Calculated properties

## Sr2Ag2PBi (P3m1), (11-20) surface, 9.3 Å film
N12 results
ionisation energy: 3.46 eV

## (001)-oriented TcKO3 surface (P2_1/m), d_slab = 6.5 Å
r2SCAN results
ionisation energy: 3.74 eV

## (10-10)-oriented SnCdRb2Cl6 surface (R-3), d_slab = 8.7 Å
PBEsol results
ionisation energy: 6.15 eV

## (100)-oriented silver antimony disulfide surface (P4mm), d_slab = 8.2 Å
PBEsol results
ionisation energy: 4.85 eV

## (100)-oriented Hf3Ca2O8 surface (C2/m), d_slab = 10.5 Å
r2SCAN results
ionisation energy: 4.40 eV

## Bi2STeI2 (Pm), ultrathin sheet, 2-layer slab
LDA results
remark: doubtful
ionisation energy: 6.34 eV

## (11-20)-oriented KNCO surface (R3m), d_slab = 10.4 Å
PBEsol results
ionisation energy: 5.56 eV

## 4H-cadmium dibromide, ultrathin sheet, 2-layer slab
vdW-DF-cx results
ionisation energy: 7.31 eV